Compound & Space group & Case & Method & Remark & Result \\
\hline
W4Mo & I4/m, No. 87 & - & WC & - & density of states within about 0.2 eV of the Fermi energy 0.493 states/eV per atom \\
AuZn3 & P-6m2 & on the lattice of AuCu3 & AM05 & - & density of states within about 0.2 eV of the Fermi energy 0.205 states/eV per atom; Fermi velocity averaged over the Fermi surface 10.51 10⁵ m/s \\
HfZr2TiN4 & Pmm2, No. 25 & - & GGA-PBE & - & density of states within about 0.2 eV of the Fermi energy 0.372 states/eV per atom \\
NaGe2 & P-3m1, No. 164 & fixed SrGe2 cell & GGA-PBE & - & density of states within about 0.2 eV of the Fermi energy 0.484 states/eV per atom; Fermi velocity averaged over the Fermi surface 4.996 10⁵ m/s \\
Ba2TiVS6 & P-3m1 & +0.75% biaxial strain in the (11-20) plane & GGA-PBEsol & doubtful & density of states within about 0.2 eV of the Fermi energy 0.296 states/eV per atom \\
BaSrIrO4 & I4mm, No. 107 & (001) biaxial strain, ε = -1.2% & GGA-PBEsol & - & density of states within about 0.2 eV of the Fermi energy 0.502 states/eV per atom; strain energy per atom 4.482 meV/atom; mean in-plane stress (negative in compression) -4.366 GPa \\
ZrVSe2Te2 & Pm, No. 6 & applied [010]–[001] shear of +4.5% & PBE+D3(BJ) & - & density of states within about 0.2 eV of the Fermi energy 0.524 states/eV per atom; spin polarisation in the vicinity of the Fermi level 56.49 %; maximum local spin moment 1.340 μB; strain energy per atom 4.620 meV/atom; shear stress τ 1.356 GPa \\
PdNi5Sn2 & Pmm2, No. 25 & applied [100]–[010] shear of +4.5% & rev-vdW-DF2 & - & density of states within about 0.2 eV of the Fermi energy 0.671 states/eV per atom; strain energy per atom 5.295 meV/atom; shear stress τ 2.753 GPa \\
HfIr2NiSi4 & Pm, No. 6 & (010) biaxial strain, ε = -1.6% & GGA-PBEsol & - & density of states within about 0.2 eV of the Fermi energy 0.497 states/eV per atom \\
Sr2CrGeO6 & Fm-3m, No. 225 & fixed Sr2CrSnO6 cell & LDA & - & density of states within about 0.2 eV of the Fermi energy 0.413 states/eV per atom; spin polarisation in the vicinity of the Fermi level 100 %; maximum local spin moment 1.981 μB \\
Cd4Se3S & Pm-3m, No. 221 & (001) biaxial strain, ε = +1% & LDA & doubtful & density of states within about 0.2 eV of the Fermi energy 0.193 states/eV per atom \\
ZrTiSe4 & P2/m & -0.75% biaxial strain in the (100) plane & GGA-PBEsol & doubtful & density of states within about 0.2 eV of the Fermi energy 0.179 states/eV per atom \\
ReSSe & - & two-dimensional structure, fixed WSSe cell & GGA-PBE & - & density of states within about 0.2 eV of the Fermi energy 1.270 states/eV per atom \\
MoReS3Te & P3m1, No. 156 & - & PBE+D3(BJ) & - & density of states within about 0.2 eV of the Fermi energy 0.356 states/eV per atom \\
PdSn & Pnma, No. 62 & - & GGA-PBEsol & - & density of states within about 0.2 eV of the Fermi energy 0.241 states/eV per atom \\
RuIrNiCu & Pmm2 & - & GGA-PBE & - & density of states within about 0.2 eV of the Fermi energy 1.017 states/eV per atom; Fermi velocity averaged over the Fermi surface 2.999 10⁵ m/s \\